With DFT (r2SCAN), we obtain for rock-salt ScN (space group Fm-3m) an elongation of the crystal's equilibrium form of 1, an equilibrium morphology flatness of 1, a percentage of total facet area from the dominant form in the equilibrium morphology of 100 %, a weighted surface energy γ̄ (Wulff shape) of 1.364 J/m², a 5 nm particle formation energy of -2.036 eV/atom and a sphericity of the Wulff shape of 0.81.
Calculations on LaZn3Ga (space group I4mm) with DFT (r2SCAN) yield an elongation of the crystal's equilibrium form of 1, an equilibrium morphology flatness of 1.05, a percentage of total facet area from the dominant form in the equilibrium morphology of 41 %, a weighted surface energy γ̄ (Wulff shape) of 1.166 J/m², a 5 nm particle formation energy of -0.318 eV/atom and a sphericity of the Wulff shape of 0.96.
With DFT (r2SCAN), we obtain for HfNbC (space group Pnma) an elongation of the crystal's equilibrium form of 1.04, an equilibrium morphology flatness of 1.115, a percentage of total facet area from the dominant form in the equilibrium morphology of 34 %, a weighted surface energy γ̄ (Wulff shape) of 2.55 J/m², a 5 nm particle formation energy of -0.335 eV/atom and a sphericity of the Wulff shape of 0.95.
Calculations on MgHf4N5 (space group I4/m) with DFT (r2SCAN) yield an elongation of the crystal's equilibrium form of 1.02, an equilibrium morphology flatness of 1, a weighted surface energy γ̄ (Wulff shape) of 1.678 J/m², a 5 nm particle formation energy of -1.652 eV/atom and a sphericity of the Wulff shape of 0.81.
With r2SCAN+rVV10, we obtain for Sc5Se7 (space group C2/m) an elongation of the crystal's equilibrium form of 1.02, an equilibrium morphology flatness of 1.21, a percentage of total facet area from the dominant form in the equilibrium morphology of 38 %, a weighted surface energy γ̄ (Wulff shape) of 0.675 J/m², a 5 nm particle formation energy of -1.796 eV/atom and a sphericity of the Wulff shape of 0.89.
With DFT (r2SCAN), we obtain for NaHf4N5 (space group Immm) an elongation of the crystal's equilibrium form of 1.13, an equilibrium morphology flatness of 1.07, a percentage of total facet area from the dominant form in the equilibrium morphology of 51.6 %, a weighted surface energy γ̄ (Wulff shape) of 1.44 J/m², a 5 nm particle formation energy of -1.583 eV/atom and a sphericity of the Wulff shape of 0.84.
Calculations on Ca2Pd2In (space group C2/c) with r2SCAN+rVV10 yield an elongation of the crystal's equilibrium form of 1.07, an equilibrium morphology flatness of 1.01, a percentage of total facet area from the dominant form in the equilibrium morphology of 17 %, a weighted surface energy γ̄ (Wulff shape) of 1.087 J/m², a 5 nm particle formation energy of -0.558 eV/atom and a sphericity of the Wulff shape of 0.96.
With DFT (r2SCAN), we obtain for Sc6Zr2O (space group C2/m) an elongation of the crystal's equilibrium form of 1.01, an equilibrium morphology flatness of 1.033, a percentage of total facet area from the dominant form in the equilibrium morphology of 21 %, a weighted surface energy γ̄ (Wulff shape) of 1.29 J/m², a 5 nm particle formation energy of -0.441 eV/atom and a sphericity of the Wulff shape of 0.94.
With DFT (r2SCAN), we obtain for Li2NbO3 (space group Immm) an elongation of the crystal's equilibrium form of 1.22, an equilibrium morphology flatness of 1.094, a percentage of total facet area from the dominant form in the equilibrium morphology of 40 %, a weighted surface energy γ̄ (Wulff shape) of 0.96 J/m², a 5 nm particle formation energy of -2.463 eV/atom and a sphericity of the Wulff shape of 0.87.
Calculations on Sr3Bi2O (space group Cmcm) with r2SCAN+rVV10 yield an elongation of the crystal's equilibrium form of 1.02, an equilibrium morphology flatness of 1.185, a percentage of total facet area from the dominant form in the equilibrium morphology of 21 %, a weighted surface energy γ̄ (Wulff shape) of 0.67 J/m², a 5 nm particle formation energy of -1.502 eV/atom and a sphericity of the Wulff shape of 0.95.
Calculations on GdNi2P2 (space group I4/mmm) with DFT (r2SCAN) yield an elongation of the crystal's equilibrium form of 1, an equilibrium morphology flatness of 1.43, a percentage of total facet area from the dominant form in the equilibrium morphology of 66 %, a weighted surface energy γ̄ (Wulff shape) of 1.17 J/m², a 5 nm particle formation energy of -0.931 eV/atom and a sphericity of the Wulff shape of 0.90.
With DFT (r2SCAN), we obtain for TiRh3 (space group Pm-3m) an elongation of the crystal's equilibrium form of 1, an equilibrium morphology flatness of 1, a percentage of total facet area from the dominant form in the equilibrium morphology of 38 %, a weighted surface energy γ̄ (Wulff shape) of 2.489 J/m², a 5 nm particle formation energy of -0.403 eV/atom and a sphericity of the Wulff shape of 0.97.